Computed values

Task: estimate the HSE06 on r2SCAN geometries result for an O atom (bonded to 1 In and 3 Zn; 3.71 Å from the defect) at interstitial H (charge +1; as a hydroxyl; nearest metals In at 2.6 Å, In at 2.6 Å, Zn at 2.8 Å, In at 2.8 Å and Zn at 3.0 Å) in underdense amorphous InGaZnO$_{4}$ of density 4.75 g/cm³ (remark: such values missed their lab check; a learned potential made the glass).
Answer: ¹⁷O NMR quadrupolar coupling parameter C_Q 3.00 MHz